Simulation summary

PdIr4Nb5 (space group P4/mmm, tetragonal) was studied in SevenNet-0 (machine-learned potential), where its elastic constant C44 equals 63.74 GPa, its νH equals 0.407, its aggregate compressional wave velocity VP equals 4.633 km s⁻¹, its polycrystalline transverse sound velocity equals 1.835 km s⁻¹ and its Debye characteristic temperature from elastic data equals 244.1 K. Rh3ZrGe2 (space group P6_3/mmc, hexagonal) was studied in MACE-MPA-0 (machine-learned potential), where its elastic constant C44 equals 67.38 GPa, its νH equals 0.356, its aggregate compressional wave velocity VP equals 5.442 km s⁻¹, its polycrystalline transverse sound velocity equals 2.576 km s⁻¹ and its Debye characteristic temperature from elastic data equals 347.1 K. Within PET-OMat-S (machine-learned potential), CrV2MoN4 (space group P3m1) is found to have an elastic constant C44 of 239.5 GPa, a νH of 0.223, an aggregate compressional wave velocity VP of 9.638 km s⁻¹, a polycrystalline transverse sound velocity of 5.756 km s⁻¹ and a Debye characteristic temperature from elastic data of 917.4 K. MnMg2I6 (space group P-31m, trigonal) was studied in rVV10, where its elastic constant C44 equals 6.37 GPa, its largest single-site spin moment (m_max) equals 4.514 μ_B and its νH equals 0.282. Within DFT-HSE06, Sc2AsPO6 (space group R3m, rhombohedral) is found to have an elastic constant C44 of 22.82 GPa, an enthalpy of mixing ΔH_mix from the R3m end members ScAsO3 and ScPO3 of 4.646 meV/atom, a νH of 0.356, an aggregate compressional wave velocity VP of 6.344 km s⁻¹, a polycrystalline transverse sound velocity of 3.000 km s⁻¹ and a Debye characteristic temperature from elastic data of 412.5 K. MnAg2SiS4 (space group I-42m, tetragonal) was studied in SevenNet-0 (machine-learned potential), where its elastic constant C44 equals 11.52 GPa, its max. Γ phonon freq. (computed cell) equals 435.8 cm-1, its νH equals 0.398, its aggregate compressional wave velocity VP equals 3.975 km s⁻¹, its polycrystalline transverse sound velocity equals 1.637 km s⁻¹ and its Debye characteristic temperature from elastic data equals 197.8 K. Mo6W (space group I4/mmm, tetragonal) was studied in EAM (force field), where its elastic constant C44 equals 118.2 GPa, its νH equals 0.300, its aggregate compressional wave velocity VP equals 6.235 km s⁻¹, its polycrystalline transverse sound velocity equals 3.333 km s⁻¹ and its Debye characteristic temperature from elastic data equals 442.6 K. Within PET-OMAD-S (machine-learned potential), Ti4C2PSe (space group P-6m2, hexagonal) is found to have an elastic constant C44 of 166.7 GPa, a νH of 0.210, an aggregate compressional wave velocity VP of 8.036 km s⁻¹, a polycrystalline transverse sound velocity of 4.868 km s⁻¹ and a Debye characteristic temperature from elastic data of 688.1 K. Within PET-OMat-S (machine-learned potential), In2NiPt3La2 (space group P3m1, trigonal) is found to have an elastic constant C44 of 30.74 GPa, a νH of 0.351, an aggregate compressional wave velocity VP of 3.372 km s⁻¹, a polycrystalline transverse sound velocity of 1.615 km s⁻¹ and a Debye characteristic temperature from elastic data of 193.4 K. Within MACE-MPA-0 (machine-learned potential), TlNa2PO4 (space group I-42m, tetragonal) is found to have an elastic constant C44 of 9.06 GPa, a νH of 0.381, an aggregate compressional wave velocity VP of 3.707 km s⁻¹, a polycrystalline transverse sound velocity of 1.626 km s⁻¹ and a Debye characteristic temperature from elastic data of 220.5 K. Within PET-OMat-S (machine-learned potential), CoIrTi6 (space group I4/mmm, tetragonal) is found to have an elastic constant C44 of 77.83 GPa, a νH of 0.316, an aggregate compressional wave velocity VP of 5.461 km s⁻¹, a polycrystalline transverse sound velocity of 2.831 km s⁻¹ and a Debye characteristic temperature from elastic data of 377.7 K. HfMnAs2 (space group P-3m1, trigonal) was studied in PET-OMat-S (machine-learned potential), where its elastic constant C44 equals 71.82 GPa and its νH equals 0.226. Within MACE-MPA-0 (machine-learned potential), ZrScSi (space group P4/nmm, tetragonal) is found to have an elastic constant C44 of 49.07 GPa, a νH of 0.280, an aggregate compressional wave velocity VP of 5.840 km s⁻¹, a polycrystalline transverse sound velocity of 3.227 km s⁻¹ and a Debye characteristic temperature from elastic data of 395.1 K. KAgRuCl6 (space group P312) was studied in MACE-MPA-0 (machine-learned potential), where its elastic constant C44 equals 4.26 GPa and its νH equals 0.354. Al3AuLa3Si2 (space group P-62m, hexagonal) was studied in MACE-MPA-0 (machine-learned potential), where its elastic constant C44 equals 64.00 GPa, its νH equals 0.320, its aggregate compressional wave velocity VP equals 4.496 km s⁻¹, its polycrystalline transverse sound velocity equals 2.314 km s⁻¹ and its Debye characteristic temperature from elastic data equals 274.8 K. Within MACE-MPA-0 (machine-learned potential), Zn3Au3Ti (space group R-3, rhombohedral) is found to have an elastic constant C44 of 26.22 GPa, a νH of 0.391, an aggregate compressional wave velocity VP of 3.386 km s⁻¹, a polycrystalline transverse sound velocity of 1.435 km s⁻¹ and a Debye characteristic temperature from elastic data of 186.4 K. Within PET-OMat-S (machine-learned potential), Cd2BeSeTe2 (space group I-4m2, tetragonal) is found to have an elastic constant C44 of 25.81 GPa, a νH of 0.306, an aggregate compressional wave velocity VP of 3.624 km s⁻¹, a polycrystalline transverse sound velocity of 1.915 km s⁻¹ and a Debye characteristic temperature from elastic data of 206.7 K. Within EAM (force field), Ti2Ni2Al (space group P4/mbm) is found to have an elastic constant C44 of 59.55 GPa, a νH of 0.391, an aggregate compressional wave velocity VP of 4.801 km s⁻¹, a polycrystalline transverse sound velocity of 2.029 km s⁻¹ and a Debye characteristic temperature from elastic data of 274.0 K. TiHf2Ge2 (space group P4/mbm, tetragonal) was studied in SevenNet-l3i5 (machine-learned potential), where its elastic constant C44 equals 57.91 GPa, its νH equals 0.327, its aggregate compressional wave velocity VP equals 4.483 km s⁻¹, its polycrystalline transverse sound velocity equals 2.275 km s⁻¹ and its Debye characteristic temperature from elastic data equals 288.5 K. Within MACE-MPA-0 (machine-learned potential), SnCo3Nb2 (space group P6_3/mmc, hexagonal) is found to have an elastic constant C44 of 42.91 GPa, a νH of 0.361, an aggregate compressional wave velocity VP of 5.535 km s⁻¹, a polycrystalline transverse sound velocity of 2.579 km s⁻¹ and a Debye characteristic temperature from elastic data of 354.9 K. Within PET-MAD-S 1.6 (machine-learned potential), MoTa4 (space group R-3m, rhombohedral) is found to have an elastic constant C44 of 58.18 GPa, a νH of 0.324, an aggregate compressional wave velocity VP of 3.902 km s⁻¹, a polycrystalline transverse sound velocity of 1.993 km s⁻¹ and a Debye characteristic temperature from elastic data of 255.5 K. Within PET-OMat-S (machine-learned potential), PdCo2Fe3 (space group P4/mmm, tetragonal) is found to have an elastic constant C44 of 99.87 GPa, a νH of 0.325, an aggregate compressional wave velocity VP of 5.477 km s⁻¹, a polycrystalline transverse sound velocity of 2.788 km s⁻¹ and a Debye characteristic temperature from elastic data of 403.2 K. InMg2SbO6 (space group R3, rhombohedral) was studied in MACE-MPA-0 (machine-learned potential), where its elastic constant C44 equals 77.55 GPa and its νH equals 0.282. Within MACE-MPA-0 (machine-learned potential), Fe8V (space group I4/mmm, tetragonal) is found to have an elastic constant C44 of 118.8 GPa, a max. Γ phonon freq. (computed cell) of 253.4 cm-1, a νH of 0.300, an aggregate compressional wave velocity VP of 6.442 km s⁻¹, a polycrystalline transverse sound velocity of 3.444 km s⁻¹ and a Debye characteristic temperature from elastic data of 500.8 K.